Calculated properties

r²SCAN+rVV10 gives Ag2BiGeTe4 (I-42m) an average Ag Bader charge of 0.14 e, an average Bi Bader charge of 0.61 e, an average Ge Bader charge of 0.41 e and an average Te Bader charge of -0.33 e.

r²SCAN predicts that In4PdPt3Sr2 (P-4m2) has an average Sr Bader charge of 1.46 e, an average Pd Bader charge of -0.73 e, an average Pt Bader charge of -1.36 e and an average In Bader charge of 0.47 e.

r²SCAN+U+rVV10 predicts that Br6CoCs2Pb (C2/m) has an average Cs Bader charge of 0.86 e, an average Pb Bader charge of 1.15 e, an average Co Bader charge of 1.13 e and an average Br Bader charge of -0.67 e.

r²SCAN gives Co2La2Y3 (C2/m) an average La Bader charge of 0.30 e, an average Y Bader charge of 1.13 e and an average Co Bader charge of -1.99 e.

r²SCAN gives Ca8GePt2 (Cm) an average Ca Bader charge of 1.18 e, an average Pt Bader charge of -3.39 e and an average Ge Bader charge of -2.67 e.

r²SCAN gives Ni8Rh6Ta (P-1) an average Ta Bader charge of 1.50 e, an average Ni Bader charge of 0.07 e and an average Rh Bader charge of -0.34 e.

r²SCAN gives AsBrHg3S4 (P63mc) an average Hg Bader charge of 0.60 e, an average As Bader charge of 0.86 e, an average S Bader charge of -0.53 e and an average Br Bader charge of -0.57 e.

r²SCAN+U predicts that Cs2Fe2O(PO4)2 (P-1) has an average Cs Bader charge of 0.91 e, an average Fe Bader charge of 1.89 e, an average P Bader charge of 3.86 e and an average O Bader charge of -1.48 e.